Calculated properties

* Ca2Ta2VO8 (C2/c): r²SCAN+U single-crystal elastic constant C46 -6.6 GPa
* RbF4 (rubidium fluoride) (P1, triclinic): DFT-r2SCAN single-crystal elastic constant C24 -1.7 GPa, single-crystal elastic constant C25 -2.9 GPa, single-crystal elastic constant C26 -3.8 GPa, single-crystal elastic constant C34 -0.7 GPa, single-crystal elastic constant C35 -1.4 GPa, single-crystal elastic constant C36 3.7 GPa
* CdCa2TeO6 (P2_1/c, monoclinic): DFT-r2SCAN single-crystal elastic constant C46 -1.6 GPa
* intermetallic Mg2Ag5 (C2/c, monoclinic): DFT-r2SCAN single-crystal elastic constant C44 22.3 GPa, single-crystal elastic constant C55 41.4 GPa, single-crystal elastic constant C66 22.0 GPa, single-crystal elastic constant C15 7.6 GPa, single-crystal elastic constant C25 -16.8 GPa, single-crystal elastic constant C35 7.7 GPa
* NdLiP4N8 (Pnma, orthorhombic): DFT-r2SCAN single-crystal elastic constant C11 268 GPa, single-crystal elastic constant C12 87.2 GPa, single-crystal elastic constant C13 107 GPa, single-crystal elastic constant C22 344 GPa, single-crystal elastic constant C23 73.0 GPa, single-crystal elastic constant C33 328 GPa
* Bi3As (bismuth arsenide) (R3m, rhombohedral): r²SCAN+rVV10 single-crystal elastic constant C11 89.7 GPa, single-crystal elastic constant C12 31.7 GPa, single-crystal elastic constant C13 26.7 GPa, single-crystal elastic constant C33 37.3 GPa, single-crystal elastic constant C44 16.2 GPa, single-crystal elastic constant C14 11.2 GPa
* intermetallic Zr3Ti4 (P6_3/m, hexagonal): DFT-r2SCAN single-crystal elastic constant C11 134 GPa, single-crystal elastic constant C12 94.1 GPa, single-crystal elastic constant C13 78.4 GPa, single-crystal elastic constant C33 177 GPa, single-crystal elastic constant C44 44.6 GPa
* ZrAu4Zn3 (R-3m): DFT-r2SCAN single-crystal elastic constant C11 204 GPa, single-crystal elastic constant C12 112 GPa, single-crystal elastic constant C13 111 GPa, single-crystal elastic constant C33 132 GPa, single-crystal elastic constant C44 28.4 GPa, single-crystal elastic constant C14 -18.2 GPa